1. gas-phase ion-pair formation e⁻ + MnCp(CO)(SMe2) → MnCp(CO)⁻ + Me2S⁺ + e⁻: ωB97M-V//ωB97X-D3(BJ) (remark: not checked against measurements; spin-contaminated) 0 K thermochemical limit for the reaction 8.73 eV
2. the gas-phase dissociative ionization e⁻ + Si(NMe2)(OMe)2 → Si(OMe)2 + NMe2⁺ (rearranged) + 2 e⁻: CCSD(T)//ωB97X-D3(BJ) (remark: not checked against measurements) 0 K thermochemical limit for the reaction 7.69 eV